Computed values

Calculations on As on N's site next to P on N's site in wurtzite GaN in P63mc (charge +1, spin 1/2, about C1 symmetry, nucleus: Ga with 3 N at 1.92 Å and 1 As at 2.35 Å, 2.35 Å from the atom with the most spin) with PBEsol on HSE06 geometries yield a CQ(⁶⁹Ga) of 27.7 MHz and a Voronoi atomic spin population ρ of 0.064 electrons. Calculations on a neutral S atom on N's site in clean InN(0001)-(2×2) surface with In adatoms (1.30 nm² cell) with rev-vdW-DF2//r2SCAN+rVV10 (remark: r2SCAN+rVV10 missed its lab check; the polar slab has an unscreened field) yield an E_seg (layer 6 → layer 2), negative if favorable of -1.06 eV and an E_seg(6→4), negative = favourable of -0.25 eV. Calculations on the reaction Ir(EtCp)(cod)* → Ir(EtCp)* + cod* on Ir(111) precovered with 5.6 NH per nm² (1.61 nm² cell, cod: 1,5-cyclooctadiene) with optB88-vdW//rev-vdW-DF2 (remark: the same calculation in rev-vdW-DF2 missed its lab check on clean surfaces' barriers; the layer has a lower arrangement that the search missed; the search may have missed a lower arrangement of the layer; the path may rise further; only an estimate, as no saddle converged; DFT didn't follow the whole path) yield a reaction barrier measured from the adsorbed reactant of 2.32 eV and an Ea,app (from the gas-phase reactant) of 0.95 eV. Calculations on a free-standing wurtzite (P6_3mc) GaN(10-10) slab with 6 cation layers (2×1 cell, bare, doped with 1 Al for Ga per 33 Å² cell, dopants in the second cation layer) with r2SCAN+rVV10 (remark: not checked against measurements; the k-mesh can miss a band edge) yield a vacuum level on the side nearer the dopants minus the valence band edge energy of 5.91 eV, an ionisation energy of the far face of 5.93 eV, a χ (dopant-side surface) of 3.89 eV, an electron affinity (E_vac − EC), far face of 3.92 eV and a calculated band gap (counting any surface states) of 2.01 eV.